Calculated properties

wurtzite GaN (P6₃mc), Be–Be complex (BeGa–BeGa), Q = -1, S = 1/2, point group ~Cs; DD-PBE0 on HSE06 geometries; net spin on all the Be atoms 0.01 electrons; net spin on all the Ga atoms 0.00 electrons; net spin on all the N atoms 0.99 electrons
4H-CSi, Be–Sc complex (BeSi–ScSi), 4H, q = 0, S = 1/2, Si(k)–Si(k) sites, approx. C1 symmetry; DD-PBE0 on HSE06 geometries; net spin on all the Be atoms 0.11 electrons; net spin on all the C atoms 0.70 electrons; net spin on all the Sc atoms 0.03 electrons; net spin on all the Si atoms 0.15 electrons